DFT results

| formula | space group | case | method | remark | result |
|---|---|---|---|---|---|
| Hf6CuZn5 | C2/m | Au substituting for Zn (site 1 of 3), 1 in 10 | mBEEF | doubtful: it includes the strain energy of another functional's geometry | substitution energy E_sub -0.58 eV |
| Ni2Ta3 (110) surface | I4/mmm | 4.5 Å slab | r2SCAN+rVV10 | - | DOS near E_F (about ±0.2 eV) 1.161 states/eV per atom |
| BrI3Nb | C2/m | - | r2SCAN+D3(BJ) | - | conduction-band effective mass 1.68 mₑ |
| InPd3 | Pm-3m | Cu_Pd center, substituted fraction x = 1/24 | SOGGA11 | - | DOS near E_F (about ±0.4 eV) 0.692 states/eV per atom |
| Br2GeLa2 | P-3m1 | Br_La[0] center, 35 atoms per supercell | r2SCAN+D3(BJ) | - | mean outward displacement of first-shell atoms from the defect site 0.108 Å; max. displacement of host atoms 0.199 Å |
| In4MgMnS8 | R3m | - | DFT (PBEsol) | - | atomic volume 21.9 Å3/atom |
| Ba2Se3S | P1 | - | DFT (PBEsol) | - | VRH shear modulus G 10.32 GPa; Young's modulus (Voigt–Reuss–Hill average) 28.34 GPa; VRH Poisson's ratio 0.372 |
| Sb2SiZn (110) surface | I-42d | 12.8 Å slab | HSE06 hybrid DFT | doubtful: it includes the strain energy of another functional's geometry | specific surface energy 0.60 J m-2 |